Calculated properties

Crystal; Case; Functional; Remark; Result
α-cristobalite SiO2(101) with 4.9 single silanols per nm²; etch step (*O)3SiF + CF4(g) → (*O)2SiF2 + *OCF3 (CF4 breaking the Si-O back bond), 1.63 nm² cell; r2SCAN+rVV10; this method missed its lab check on barriers; "activation barrier relative to the adsorbed reactants 3.33 eV; barrier height relative to the separated reactants 3.09 eV; backward barrier 2.81 eV; overall energy barrier (largest rise from any state to a later one) 3.33 eV"
Si(111) with one H on each top Si atom; etch step (*Si)GeH2Cl → *SiCl + GeH2(g) (GeH2 leaving), lateral cell area of 1.15 nm²; HSE06-D3(BJ)//r2SCAN+rVV10; "r2SCAN+rVV10 missed its lab check on barriers; the products lie above the transition state; the saddle covers only part of the step"; "barrier height 1.78 eV; E_a,overall (largest rise from any state to a later one, incl. desorption) 2.07 eV"
NH₂/NH-terminated β-Si₃N₄(0001) (6.0 NH₂ nm⁻², 6.0 NH nm⁻²); "reaction N-H* + N-SiH2(NEt2)* → (N)2SiH2* + HNEt2 (later ligand exchange; following N-H* + SiH2(NEt2)2 → N-SiH2(NEt2)* + HNEt2; the grafted Si is bonded to one NH of the surface), 1.50 nm² slab cell"; rev-vdW-DF2//r2SCAN+rVV10; r2SCAN+rVV10 missed its lab check on barriers; "forward activation energy 1.86 eV; reverse reaction barrier relative to the adsorbed product state 1.55 eV"
otherwise passivated Si(001)-(2×1):Cl surface; reaction Br* + H* → HBr(g) (recombinative desorption) at the two atoms of one dimer (Ge-Br and Ge-H), periodic cell with a 2.36 nm² cross section; HSE06-D3(BJ)//r2SCAN+rVV10 with a ωB97M-V cluster correction; r2SCAN+rVV10 missed its lab check on barriers; "activation energy E_a 1.86 eV; reverse barrier height measured from the adsorbed product state 0.23 eV; overall ΔE‡ including the desorption step (greatest rise from any state to any that follows it) 2.34 eV"
adsorbate-free anatase TiO₂(001); etch step CH3F(g) → CH3 (on 1 O) + F (on 1 Ti) (CH3F breaking its C-F bond), lateral cell area of 1.28 nm²; RPBE//r2SCAN+rVV10; "not checked against measurements; a higher saddle may lie on the way; the saddle covers only a later part of the step"; "activation barrier relative to the adsorbed state 1.27 eV; TS energy relative to separated reactants 1.06 eV"
fluorinated α-Al₂O₃(0001) with 15.3 F/nm²; ligand transfer F* + SiHCl(CH3)2 → H* + SiFCl(CH3)2, which hands H to a top Al atom (originally bonded to 3 O and 3 F), lateral cell area of 1.37 nm²; ωB97M-V//r2SCAN+rVV10; r2SCAN+rVV10 missed its lab check on barriers; "activation barrier relative to the adsorbed state 2.93 eV; TS energy relative to separated reactants 2.61 eV; activation energy of the reverse reaction, measured from the adsorbed products 2.27 eV; E_a,overall (largest rise from any state to a later one, incl. desorption) 2.93 eV"
OH-covered wurtzite ZnO(0001) with 5.6 bridging OH groups per nm²; reaction OH* + aniline → NHPh* + H2O (surface group's replacement), 1.08 nm² slab cell; RPBE//r2SCAN+rVV10; "not checked against measurements; a more strongly bound state lies off this path; the polar slab has an unscreened field; the product isn't quite the equation's"; "activation barrier relative to the adsorbed state 0.46 eV; E_a,overall incl. desorption (largest energy increase from any state to a later one) 1.40 eV"
otherwise Cl-covered Ge(001)-2×1; reaction B2H6(g) → BH3* + BH3(g) (dissociative adsorption) at the two atoms of one dimer (bare Ge and bare Ge), 2.56 nm² cell; HSE06-D3(BJ)//r2SCAN+rVV10 with a ωB97M-V cluster correction; "r2SCAN+rVV10 missed its lab check on barriers; the products lie above the transition state; the saddle covers only part of the step"; "activation barrier relative to the adsorbed state 1.01 eV; transition state energy with respect to the isolated reactants 0.44 eV; E_a,overall incl. desorption (largest energy increase from any state to a later one) 1.20 eV"
a-HfO₂ with a surface OH coverage of 6.7 per nm²; "reaction Hf(NEtMe)4 → HfC12H32N4(H)* (in which the surface's O-H bond parts, with what it took from the surface in brackets; Hf(NEtMe)4 = tetrakis(ethylmethylamido)hafnium) at a full inhibitor layer of (dimethylamino)trimethylsilane (bound by SiMe3(NMe2) + H* → SiC3H9* + C2H7N; 2.5 per nm²), less one molecule per cell,, lateral cell area: 1.19 nm²"; rev-vdW-DF2//r2SCAN+rVV10; "not checked against measurements; crowded by its periodic images; one patch of a glass that a learned potential made"; activation energy from the adsorbed state 0.74 eV
amorphous InGaZnO4 with 6.9 OH per nm²; "reaction BuSH → SBu* + H* (by S-H scission; BuSH = butanethiol), 1.16 nm² cell"; r2SCAN+rVV10; "this method missed its lab check on barriers; a lower path may exist; one patch of a glass that a learned potential made; the slab has a lower form"; "activation energy from the adsorbed state 0.54 eV; TS energy relative to separated reactants -0.47 eV"
(001)-oriented tetragonal SrTiO₃ with a clean TiO₂-terminated surface; etch step CH3F(g) → CH3 (on 1 O) + F (on 1 Ti) (CH3F breaking its C-F bond), lateral cell area of 1.21 nm²; HSE06-D3(BJ)//r2SCAN+rVV10; not checked against measurements; "activation barrier relative to the adsorbed state 1.94 eV; TS energy relative to separated reactants 1.31 eV; barrier height for the reverse reaction 3.12 eV"
hydroxylated m-ZrO₂(1̄11) (4.5 bridging OH nm⁻²); reaction O-H* + Hf(NEtMe)4 → O-Hf(NEtMe)3* + HNEtMe (first ligand exchange), 1.33 nm² slab cell; ωB97M-V//r2SCAN+rVV10; "r2SCAN+rVV10 missed its lab check on barriers; crowded by its periodic images"; "activation barrier relative to the adsorbed state 0.35 eV; transition state energy with respect to the isolated reactants -2.05 eV; reverse reaction barrier relative to the adsorbed product state 1.10 eV"
model native oxide of Mo: a-MoO₃, 4.1 OH nm⁻²; reaction O-H* + Ru(dmpd)2 → O-Ru(dmpd)* + Hdmpd (Ru(dmpd)2 = bis(2,4-dimethylpentadienyl)ruthenium), lateral cell area: 1.46 nm²; optB88-vdW//r2SCAN+rVV10; "r2SCAN+rVV10 missed its lab check on barriers; a structure isn't fully relaxed; from a constrained structure, not a true saddle; includes a surface proton's move; its electronic state is in doubt; one patch of a glass that a learned potential made"; activation energy from the adsorbed state 1.54 eV
clean (0001) facet of Ru; "reaction Ru(EtCp)(NC4H4) → C11H12NRu* + H* (by C-H scission; Ru(EtCp)(NC4H4) = (ethylcyclopentadienyl)(pyrrolyl)ruthenium), lateral cell area: 1.01 nm²"; RPBE//r2SCAN+rVV10; "r2SCAN+rVV10 missed its lab check on barriers; crowded by its periodic images; the adsorbed molecule has a nearly broken bond"; activation energy from the adsorbed state 0.98 eV
clean (110) facet of W; "reaction MoCl5 → MoCl4* + Cl* at a full inhibitor layer of pyrrole (bound by pyrrole → C4H4N* + ½ H2; 4.7 per nm²), lateral cell area: 1.48 nm²"; r2SCAN+rVV10; "not checked against measurements; from a constrained structure, not a true saddle; the adsorbed precursor is ionized, so this holds only at about one per cell; the top may be a constrained point on the way into the layer"; activation energy from the adsorbed state 1.50 eV
clean (111) facet of Cu; "reaction C5HF6O2* + H2O → Hhfac + OH* at a full inhibitor layer of hexafluoroacetylacetone (enol) (bound by Hhfac → C5HO2F6* + ½ H2; 2.7 per nm²), lateral cell area: 1.48 nm²"; optB88-vdW//r2SCAN+rVV10; "r2SCAN+rVV10 missed its lab check on layers' densities and losses; includes a rearrangement of the surface"; activation energy from the adsorbed state 1.07 eV
clean TiN (100) facet; "reaction Ru(tmm)(CO)3 → Ru(tmm)(CO)2* + CO* (Ru(tmm)(CO)3 = tricarbonyl(trimethylenemethane)ruthenium) at a full inhibitor layer of benzenethiol (bound by PhSH → C6H5S* + ½ H2; 2.8 per nm²), lateral cell area: 1.78 nm²"; optB88-vdW//r2SCAN+rVV10; "not checked against measurements; a higher saddle may lie on the way; from a constrained structure, not a true saddle; its electronic state is in doubt; other bonds change too"; activation energy from the adsorbed state 1.21 eV
otherwise H-covered GaN(0001), with one Si atom in the nearest like top site that isn't bonded to the site; reaction CH3* + H* → CH4(g) (recombinative desorption) at two neighbouring top atoms (Ga-CH3 and Ga-H), H on three top atoms in four, 1.05 nm² cell; HSE06-D3(BJ)//r2SCAN+rVV10; r2SCAN+rVV10 missed its lab check on barriers; "forward activation energy 2.81 eV; reverse reaction barrier relative to the adsorbed product state 0.55 eV"
clean (110) facet of Mo; "reaction HfCp(NMe2)3 → C11H22HfN3* + H* (by C-H scission; HfCp(NMe2)3 = (cyclopentadienyl)tris(dimethylamido)hafnium), lateral cell area: 1.12 nm²"; r2SCAN+rVV10; "this method missed its lab check on barriers; crowded by its periodic images"; "activation energy from the adsorbed state 0.43 eV; TS energy relative to separated reactants -2.88 eV"